Computed values

RbKCO₃ [C2/c, No. 15] | r2SCAN | calculated density 3.12 g/cm³ | decomposition energy (negative if stable) -8 meV atom⁻¹ | crystal binding energy relative to isolated atoms 4.85 eV atom⁻¹
KPtAg [Imma] | r²SCAN+rVV10 | calculated density 9.14 g/cm³ | decomposition energy (negative if stable) 9 meV atom⁻¹ | crystal binding energy relative to isolated atoms 3.54 eV atom⁻¹ | N(E_F) 0.20 per eV per atom
TaSbO₅ [C2/c, No. 15] | r²SCAN+rVV10 | calculated density 7.51 g/cm³ | decomposition energy (negative if stable) 19 meV atom⁻¹ | crystal binding energy relative to isolated atoms 5.94 eV atom⁻¹
Sc5S7 [C2/m] | r²SCAN+rVV10 | calculated density 3.26 g/cm³ | decomposition energy (negative if stable) 41 meV atom⁻¹ | crystal binding energy relative to isolated atoms 5.74 eV atom⁻¹ | N(E_F) 0.17 per eV per atom
Y₃Zr₂N₄ [C2/m, No. 12] | r2SCAN | calculated density 6.09 g/cm³ | decomposition energy (negative if stable) 42 meV atom⁻¹ | crystal binding energy relative to isolated atoms 6.50 eV atom⁻¹ | N(E_F) 0.29 per eV per atom
La₃MgN [Pm-3m, No. 221] | r2SCAN | calculated density 5.43 g/cm³ | decomposition energy (negative if stable) -35 meV atom⁻¹ | crystal binding energy relative to isolated atoms 4.37 eV atom⁻¹ | N(E_F) 0.86 per eV per atom
CaCd₃Se₄ [I-42m, No. 121] | r²SCAN+rVV10 | calculated density 4.81 g/cm³ | decomposition energy (negative if stable) 105 meV atom⁻¹ | crystal binding energy relative to isolated atoms 3.15 eV atom⁻¹
AlGeTe₃ [P-31m, No. 162] | r²SCAN+rVV10 | calculated density 5.37 g/cm³ | decomposition energy (negative if stable) -2 meV atom⁻¹ | crystal binding energy relative to isolated atoms 3.36 eV atom⁻¹
CsMgVF₆ [Imma, No. 74] | r²SCAN+U | calculated density 3.85 g/cm³ | decomposition energy (negative if stable) -24 meV atom⁻¹
Ir₅Sn₇ [I4mm, No. 107] | r2SCAN | calculated density 12.44 g/cm³ | crystal binding energy relative to isolated atoms 5.14 eV atom⁻¹ | N(E_F) 0.35 per eV per atom
Ti₅TaN₆ [C2/m, No. 12] | r2SCAN | calculated density 7.20 g/cm³ | decomposition energy (negative if stable) 39 meV atom⁻¹ | crystal binding energy relative to isolated atoms 6.82 eV atom⁻¹ | N(E_F) 0.43 per eV per atom
In₃Te₂ [P-3m1, No. 164] | r2SCAN | calculated density 6.08 g/cm³ | decomposition energy (negative if stable) 141 meV atom⁻¹ | crystal binding energy relative to isolated atoms 2.59 eV atom⁻¹ | N(E_F) 0.46 per eV per atom
MgSn₂O₅ [Cmcm, No. 63] | r²SCAN+rVV10 | calculated density 5.50 g/cm³ | decomposition energy (negative if stable) 69 meV atom⁻¹ | crystal binding energy relative to isolated atoms 5.03 eV atom⁻¹
Hf₃NbAl₂C₂ [P3m1, No. 156] | PBEsol | calculated density 9.34 g/cm³ | decomposition energy (negative if stable) 25 meV atom⁻¹ | N(E_F) 0.31 per eV per atom
Zr₂NbC₃ [Pnma, No. 62] | r2SCAN | calculated density 6.95 g/cm³ | decomposition energy (negative if stable) 14 meV atom⁻¹ | crystal binding energy relative to isolated atoms 7.66 eV atom⁻¹ | N(E_F) 0.25 per eV per atom
MnCo₃B₄ [Pm, No. 6] | r2SCAN | calculated density 7.30 g/cm³ | decomposition energy (negative if stable) 56 meV atom⁻¹ | crystal binding energy relative to isolated atoms 5.55 eV atom⁻¹ | N(E_F) 0.44 per eV per atom
NiRu₂Al₃ [Cmmm, No. 65] | r2SCAN | calculated density 7.41 g/cm³ | decomposition energy (negative if stable) -17 meV atom⁻¹ | crystal binding energy relative to isolated atoms 5.45 eV atom⁻¹ | N(E_F) 0.22 per eV per atom
Sr₅Ni₂Sb [I4/mcm, No. 140] | r2SCAN | calculated density 4.34 g/cm³ | decomposition energy (negative if stable) 100 meV atom⁻¹ | crystal binding energy relative to isolated atoms 2.93 eV atom⁻¹ | N(E_F) 0.67 per eV per atom
AcFeO₃ [Pm-3m, No. 221] | r²SCAN+U | calculated density 8.71 g/cm³ | decomposition energy (negative if stable) 11 meV atom⁻¹
LiAsO3 [R3c] | r2SCAN | calculated density 5.07 g/cm³ | crystal binding energy relative to isolated atoms 4.16 eV atom⁻¹; vs measured: LiAsO3 (C2/c): density = 3.66 g/cm³ (single crystal, pycnometry)
Hg₂SnSiAs₄ [I-4, No. 82] | r²SCAN+rVV10 | calculated density 6.80 g/cm³ | decomposition energy (negative if stable) 31 meV atom⁻¹ | crystal binding energy relative to isolated atoms 2.79 eV atom⁻¹ | N(E_F) 0.00 per eV per atom
LaB₂O₄Cl [P-1, No. 2] | r²SCAN+rVV10 | calculated density 4.04 g/cm³ | decomposition energy (negative if stable) 8 meV atom⁻¹ | crystal binding energy relative to isolated atoms 6.70 eV atom⁻¹
Zr₅Bi [C2/m, No. 12] | r2SCAN | calculated density 7.87 g/cm³ | crystal binding energy relative to isolated atoms 5.24 eV atom⁻¹ | N(E_F) 1.241 per eV per atom
Sb4Te3 [R-3m] | LDA | calculated density 6.81 g/cm³ | decomposition energy (negative if stable) 1 meV atom⁻¹ | N(E_F) 0.05 per eV per atom
InGeTe₃ [R-3, No. 148] | vdW-DF-cx | calculated density 6.12 g/cm³ | decomposition energy (negative if stable) 6 meV atom⁻¹
Hf₃Co₂Si₃ [Cmcm, No. 63] | r2SCAN | calculated density 10.22 g/cm³ | decomposition energy (negative if stable) 13 meV atom⁻¹ | crystal binding energy relative to isolated atoms 6.16 eV atom⁻¹ | N(E_F) 0.50 per eV per atom
magnesium metagermanate [P2₁/c, No. 14] | r2SCAN | calculated density 4.27 g/cm³ | decomposition energy (negative if stable) 6 meV atom⁻¹ | crystal binding energy relative to isolated atoms 5.17 eV atom⁻¹; vs measured: MgGeO3 (ilmenite, R-3): density = 4.97 g/cm³
Na₂Sr₂Si₅O₁₃ [P-1, No. 2] | r2SCAN | calculated density 3.15 g/cm³ | decomposition energy (negative if stable) 18 meV atom⁻¹ | crystal binding energy relative to isolated atoms 6.00 eV atom⁻¹
Rb₂CdGeTe₄ [I-42m, No. 121] | r2SCAN | calculated density 4.96 g/cm³ | decomposition energy (negative if stable) -13 meV atom⁻¹ | crystal binding energy relative to isolated atoms 2.68 eV atom⁻¹
Tb3Al [Pm-3m] | r2SCAN | calculated density 7.77 g/cm³ | N(E_F) 0.96 per eV per atom
B20 RuGe [P213] | PBEsol | calculated density 10.24 g/cm³ | decomposition energy (negative if stable) 11 meV atom⁻¹
Sc5Mg4 [I4/mmm] | PBEsol | calculated density 2.58 g/cm³ | decomposition energy (negative if stable) 45 meV atom⁻¹ | N(E_F) 1.25 per eV per atom